Within r2SCAN+rVV10, (Y, Al) co-substituted perovskite SrTiO$_3$ (2 Y on Sr sites and 2 Al on Ti sites per 8 formula units) (one special quasirandom structure, stress-free) (remark: not checked against measurements) is found to have a ΔE vs. 0.75 SrTiO$_3$ (perovskite) + 0.25 YAlO$_3$ (perovskite) of 164.6 meV per formula unit.